First-principles data

PBEsol gives MgCdZn2O4 (Amm2) (+1.6% uniaxial strain along [010]) a theoretical energy band gap of 0.64 eV.